Calculated properties

| formula | functional | result |
|---|---|---|
| R-3m Sr3P2O8(0001) on P3221 SiO2(10-10) | r2SCAN+rVV10 | shortest interatomic distance across the interface 1.71 Å |
| Fm-3m Pt(111) on C2/c LiTa3O8(110) | r2SCAN+rVV10 | shortest interatomic distance across the interface 2.03 Å; interface dipole -0.0896 eV |
| hexagonal Ti<sub>2</sub>AlN(0001) on orthorhombic Ba<sub>3</sub>P<sub>4</sub>(010) | r2SCAN+rVV10 | shortest interatomic distance across the interface 2.43 Å; interface dipole 1.97 eV |
| tetragonal gold(I) bromide (001) on cubic silicon(100) | r2SCAN+rVV10 | shortest interatomic distance across the interface 2.27 Å; interface dipole 0.220 eV |